First-principles data

gaseous Fe(CO)4(PMe3)
functional: PBE0-D3(BJ)
coordination bond length Fe-C, central atom to ligand: 1.765 angstrom
coordination bond length Fe-P, central atom to ligand: 2.209 angstrom
partial charge on the central Fe from IAO population analysis: 0.45 e
q(Fe) of the central atom from Bader analysis: 0.61 e

molecule of O2 occupying an interstice in an amorphous oxide of In and Ga in the atomic ratio 2:1, next to a cavity, relaxed structure at charge 0: triplet O2 bound to In through one O at 2.62 Å, second O not metal-bound
functional: HSE06 (relaxed in HSE06)
remark: a learned potential made the glass; not checked against measurements, and a related check on crystals missed; one site in one model
Ec − ε(0/-2): 0.39 eV
Ec − ε(0/-1): 0.54 eV
Ec − ε(-1/-2): 0.24 eV

second activated complex formed as water breaks the In–P bond of In(OH)2(H2O)-PH2 (a cluster mimicking InP) with the help of NH3 in an aqueous medium, 3 further explicit waters, etchant at 1 mol/L, hydrolysis; at this point: In-P breaks
functional: B3LYP-D4/C-PCM
interatomic distance r(In-P) for the bond to the departing group: 3.427 angstrom
imaginary frequency (absolute value): 37 cm^-1

the transition state for diffusion of F into the Si-terminated CoSi2(111) surface, the most weakly bound atom of an adsorbed layer of 4.0 F atoms/nm² (2 per cell), with the others left on the surface, between its most stable site on the surface and that up to 2.58 Å deep
functional: rev-vdW-DF2
maximum displacement of a substrate atom due to all F atoms in the supercell: 0.47 angstrom
substrate distortion energy E_dist per cell from all fluorine atoms combined: 1.00 eV

gas-phase reaction ZnCl(OEt) → ZnCl + OEt
functional: a collision-limit estimate on ωB97M-V//PBE0-D3(BJ)
remark: not checked against measurements; unsure, as CCSD(T) disagrees
common logarithm of an upper bound on the high-pressure-limit rate constant in s⁻¹ at 200 °C: -18.9
common logarithm of an upper bound on the high-pressure-limit rate constant in s⁻¹ at 300 °C: -12.4
common logarithm of an upper bound on the high-pressure-limit rate constant in s⁻¹ at 400 °C: -7.8

gas-phase dissociative ionization e⁻ + SnH3Ph → SnH3 + Ph⁺ + 2 e⁻
functional: ωB97M-V//ωB97X-D3(BJ)
remark: not checked against measurements
thermodynamic threshold energy at 0 K: 11.38 eV

hydroxylated monoclinic HfO2(-111), with 2.3 terminal OH and 2.3 bridging OH per nm², surface Hf atom (bonded to 6 O, and to S of the adsorbate; 1.8 Å below the adsorbate-free surface's top heavy atom) beside intact adsorbed BuSH, coverage 0.76 per nm²
functional: HSE06 ΔSCF on r²SCAN+rVV10 geometries
remark: its lab check passed, but had no case like this; its calibration, in a metal, may not carry over; less sure for a transition metal in a compound
hafnium 4f7/2 ionisation energy referred to the adsorbate-free surface's vacuum level after calibration against a single measured line: 21.39 eV

non-crystalline In–Ga–Zn oxide with [In]:[Ga]:[Zn] = 2:1:2, O atom (bonded to 3 In and 1 Zn; to 3 In without the defect; 2.36 Å from the defect) at an O vacancy (charge +2; the missing O was bonded to 2 In, 1 Ga and 1 Zn; nearest metals Zn at 1.9 Å, Ga at 2.0 Å, In at 2.4 Å, In at 2.6 Å and Ga at 3.3 Å)
functional: LAK on r²SCAN geometries
remark: such values missed their lab check; a learned potential made the glass
oxygen-17 quadrupolar coupling C_Q: 2.41 MHz

a free-standing (10-10) film of 12 cation layers cut from α (corundum, R-3c) Al2O3, indexed on a 4.8 × 4.8 × 13.0 Å cell, at +2% biaxial strain, bare
functional: r²SCAN on r²SCAN+rVV10 geometries
remark: not checked against measurements
surface energy σ (mean of both faces, relative to the equally strained crystal): 2.33 J m⁻²
energy relative to the bulk α (corundum, R-3c) phase without strain: 412.4 meV per cation
energy of the equally strained crystal that it was cut from relative to the bulk α (corundum, R-3c) phase without strain: 23.7 meV per cation
magnitude of the vacuum-level offset between the two faces: 0.00 eV

AlH3* dissociation to AlH2* + H* at the (111) surface of nickel
functional: harmonic transition-state theory on optB88-vdW//rev-vdW-DF2
remark: the same calculation in rev-vdW-DF2 missed its lab check on barriers; a reactant or product has no intact minimum; further bonds break past the saddle
log₁₀ of the forward rate constant kf (s⁻¹) at 200 °C: 12.8
log₁₀ of the forward rate constant kf (s⁻¹) at 300 °C: 12.9
log₁₀ of the forward rate constant kf (s⁻¹) at 400 °C: 13.0
log10 of the reaction probability per incident gas molecule at 300 °C: 0.0

two H sitting in one O vacancy of amorphous In-Ga-Zn oxide having In:Ga:Zn = 1:1:2, site mean
functional: HISS + transition-state theory with r²SCAN prefactors
remark: a learned potential made the glass; not checked against measurements; in r2SCAN it would probably ionise first at some sites
log₁₀(k/s⁻¹), 2 M–H → H2 via the lowest barrier, charge state 0, 100 °C: -5.6
log₁₀(k/s⁻¹), 2 M–H → H2 via the lowest barrier, charge state 0, 250 °C: -0.2
log₁₀(k/s⁻¹), 2 M–H → H2 via the lowest barrier, charge state 0, 400 °C: 2.9

non-crystalline SiO2 with 4.1 F atoms per square nanometre, ligand transfer F* + Hhfac → hfac* + HF, which hands hfac to a top Si atom (originally bonded to 3 O and 1 F), 1.45 nm² surface cell
functional: r²SCAN+rVV10
remark: one patch of a glass that a learned potential made
transition-state Bader charge of the reacting Si atom: 3.38 e
transition-state Bader charge of the reacting F atom: -0.80 e
transition-state Bader charge of the reacting H atom: 0.69 e

a 4-layer stack of WS2 in AbA BcB CaC AbA stacking, sites lettered from the bottom, anions in capitals, doped by two symmetric gates, carriers at 300 K, atoms held fixed
functional: DFT-LDA
remark: not checked against measurements
fraction of the 2DEG in layer 1 from the bottom at sheet density ns = 0.3×10¹³ cm⁻²: 0.35
fraction of the 2DEG in layer 2 from the bottom at sheet density ns = 0.3×10¹³ cm⁻²: 0.40
fraction of the 2DEG in layer 3 from the bottom at sheet density ns = 0.3×10¹³ cm⁻²: 0.20
fraction of the 2DEG in layer 4 from the bottom at sheet density ns = 0.3×10¹³ cm⁻²: 0.05
fraction of the 2DEG in layer 1 from the bottom at sheet density ns = 1×10¹³ cm⁻²: 0.34
fraction of the 2DEG in layer 2 from the bottom at sheet density ns = 1×10¹³ cm⁻²: 0.38

Cr single atom on divacancy-defective freestanding h-BN monolayer
functional: rev-vdW-DF2 on r²SCAN+rVV10 geometries
remark: not checked against measurements; leaving the opening costs more
cross-layer diffusion barrier starting at the landing site: 0.16 eV

Ru(cyclo[C(CHCH3)CHCHCHCH])* → Ru* + cyclo[C(CHCH3)CHCHCHCH]* on Al-terminated RuAl(100)
functional: optB88-vdW//rev-vdW-DF2
remark: this method puts whole depositions too far uphill
ΔE_rxn (species adsorbed separately): 0.46 eV

ZnInGaO4 [R3m], Al on Zn's site, ordered model, charge +1, no free-carrier scattering, 1e20 defects/cm³
functional: PBEsol (partly with r²SCAN force constants) + T-matrix and Boltzmann transport
remark: the same calculation in r2SCAN missed its lab check on dopants that give free carriers; the defect's scattering is probably a little low; the real, disordered material conducts heat much less well
phonon thermal conductivity normal to the c-axis at 300 K: 23.1 W/(m K)
κL ∥ c at 300 K: 17.5 W/(m K)

In2O3 in the amorphous phase, O atom (neighbours In at 2.04 Å (which has 5 O), In at 2.07 Å (5 O), In at 2.16 Å (5 O); 2.89 Å from the defect) at an O vacancy (charge 0; the missing O was bonded to 4 In; nearest metals In at 1.6 Å, In at 2.1 Å, In at 2.1 Å and In at 2.7 Å)
functional: LAK on r²SCAN geometries
remark: such values missed their lab check; a learned potential made the glass; it may ionize in a larger cell
oxygen-17 quadrupolar coupling C_Q: 3.90 MHz
quadrupolar asymmetry parameter ηQ: 0.19

amorphous Si3N4 film surface with NH2 and NH site densities of 4.3 and 4.3 nm⁻², respectively, reaction N-H* + Hf(NEtMe)4 → N-Hf(NEtMe)3* + HNEtMe (Hf(NEtMe)4 = tetrakis(ethylmethylamido)hafnium), 2.33 nm² supercell
functional: rev-vdW-DF2//r²SCAN+rVV10
remark: r2SCAN+rVV10 missed its lab check on barriers; its edge-sharing tetrahedra may be unusually reactive; one patch of a glass that a learned potential made; the slab has a lower form
transition-state energy relative to the adsorbed state: 0.40 eV
energy of the transition state with respect to the separated reactants: -0.58 eV

Sc on Mo's site in free-standing monolayer 2H-MoTe2
functional: r²SCAN+rVV10
remark: a lower bound, as the guest's own compounds aren't counted; not checked against measurements
E_form (neutral, Mo-rich, hcp Sc reservoir): -0.83 eV
E_form (neutral, Te-rich, hcp Sc reservoir): -1.49 eV

the reaction SiIN(C(CH3)(NCH3))(CH3)* → SiN(C(CH3)(NCH3))(CH3)* + I* on Co/Si-terminated CoSi(100)
functional: RPBE//rev-vdW-DF2
remark: an adsorbate has partly split; close to its periodic image, so may depend on the cell's size; the top lies below the separated reactants or products
reaction barrier measured from the adsorbed reactant: 0.05 eV

gaseous SiHClI2, name: chlorodiiodosilane
functional: binary-encounter-Bethe (BEB) theory on Hartree-Fock orbitals with an ωB97M-V threshold
remark: not checked against measurements
total electron-impact ionization cross section at 10 eV: 0.0644 Å²
total electron-impact ionization cross section at 12 eV: 1.09 Å²
total electron-impact ionization cross section at 15 eV: 3.71 Å²
total electron-impact ionization cross section at 20 eV: 7.94 Å²
total electron-impact ionization cross section at 30 eV: 12.9 Å²
total electron-impact ionization cross section at 50 eV: 16.0 Å²

a free-standing (11-20) film of 2 cation layers cut from α (corundum, R-3c) Ga2O3, indexed on a 5.0 × 5.0 × 13.4 Å cell, bare
functional: HSE06 on r²SCAN+rVV10 geometries
remark: not checked against measurements
energy of the crystal that it was cut from relative to the bulk β (C2/m) phase: 73.3 meV per cation

IrAl [Pm-3m], randomly placed Al vacancies, 11.8 per 100 lattice sites, or 24% of the Al sites
functional: DFT (PBEsol)
density of states at the Fermi level: 0.50 states/(eV atom)

ZrO2 glass, reaction Zr-O + NH3 → Zr-NH2 + H-O of one molecule with one Zr-O bond, one representative bond, d(Zr–O) = 2.02 Å, forming ∠Zr–O–Zr = 107° and 145°, attacked Zr bound to 7 O, leaving O to 3 Zr
functional: r²SCAN+rVV10
remark: not checked against measurements; a learned potential made the glass; other bonds change too; the search is unsure in glasses with a metal
energy of the molecular precursor state relative to the gas-phase molecule plus the empty glass: 1.87 eV

h-boron nitride [P6_3/mmc], O_N defect, at the measured lattice, charge +1, atom: B with 2 N at 1.41 Å and 1 O at 1.49 Å, 1.5 Å from the defect
functional: HSE06 ΔSCF on r²SCAN geometries
remark: such values missed their lab check, which had only other elements
B 1s BE shift vs. pristine crystal: 2.59 eV

C2H2(ads) → 2 CH(ads) on Ru(0001) with 3.9 preadsorbed O atoms per nm², surface cell area 1.02 nm²
functional: harmonic transition-state theory on r²SCAN+rVV10//rev-vdW-DF2
remark: the same calculation in rev-vdW-DF2 missed its lab check on clean surfaces' barriers
log₁₀ of the forward rate constant kf (s⁻¹) at 200 °C: 3.1
log₁₀ of the forward rate constant kf (s⁻¹) at 300 °C: 4.8
log₁₀ of the forward rate constant kf (s⁻¹) at 400 °C: 6.0
log10 of the backward rate constant in site⁻¹ s⁻¹ at 300 °C and unit coverages: 5.0

Rh [Fm-3m], (465) surface, unreconstructed, vicinal to (111)
functional: DFT (PBEsol)
remark: not checked against measurements
surface energy σ: 2.69 J m⁻²

As_2O≡Ga• centre near the interface of Al2O3 on cation-terminated In0.5Ga0.5As(001), 0.5 Å into the In0.5Ga0.5As from interface 2, the lower cation-terminated (001) face of In0.5Ga0.5As against Al2O3, total charge 0, reaction: Ga• + NH3 → Ga-NH2 + H
functional: RPBE
remark: one path at one site in one model; the released atom ends up bonded, not free; not checked against measurements
initial-state energy relative to the isolated neutral dangling bond and gas-phase NH3: 0.01 eV

non-crystalline In–Ga–Zn oxide with [In]:[Ga]:[Zn] = 10:1:1, O atom (bonded to 4 In; 3.49 Å from the defect) at interstitial H (charge -1; as a hydroxyl; nearest metals In at 2.6 Å, In at 2.6 Å, In at 2.8 Å, In at 2.9 Å and In at 3.0 Å)
functional: LAK on r²SCAN geometries
remark: such values missed their lab check; a learned potential made the glass; it may ionize in a larger cell; metals trap two of the electrons, and in HSE06 such forms are almost never as stable as charge +1; includes a lasting rearrangement of the glass
oxygen-17 quadrupolar coupling C_Q: -1.73 MHz

gaseous Co(MeCp)(chd), chd: 1,3-cyclohexadiene
functional: ωB97M-V//PBE0-D3(BJ)
ground-state 2S+1: 1

amorphous In-Ga-Zn oxide (In:Ga:Zn = 5:1:3), In atom (bonded to 6 O; 2.97 Å from the defect) at an O vacancy holding one H (charge -1; as H on metal; the missing O was bonded to 2 In, 1 Ga and 1 Zn; nearest metals Ga at 2.0 Å, In at 2.2 Å, In at 2.2 Å, Zn at 2.3 Å and In at 3.4 Å)
functional: r2SCAN meta-GGA
remark: not checked against measurements; a learned potential made the glass; it may ionize in a larger cell; metals trap two of the electrons, and in HSE06 such forms are almost never as stable as charge +1; without the cell's charged background, about 0.2 eV higher per unit of positive charge; with the core hole its sign may differ
In 1s binding energy shift in the initial-state approximation, relative to the In mean in the pristine film: 0.14 eV
In 1s binding energy shift in the initial-state approximation, relative to the same atom without the defect: 0.28 eV

non-crystalline In–Ga–Zn oxide with [In]:[Ga]:[Zn] = 5:1:6, O atom (bonded to 1 In and 3 Zn; 3.54 Å from the defect) at an O vacancy (charge +2; the missing O was bonded to 2 In and 1 Zn; nearest metals Zn at 2.1 Å, In at 2.4 Å, In at 2.4 Å, Zn at 3.0 Å and In at 3.3 Å)
functional: r2SCAN meta-GGA
remark: not checked against measurements; a learned potential made the glass; includes a lasting rearrangement of the glass; without the cell's charged background, about 0.2 eV higher per unit of positive charge; with the core hole its sign may differ
O 1s binding energy shift in the initial-state approximation, relative to the O mean in the pristine film: 0.61 eV
O 1s binding energy shift in the initial-state approximation, relative to the same atom without the defect: 0.17 eV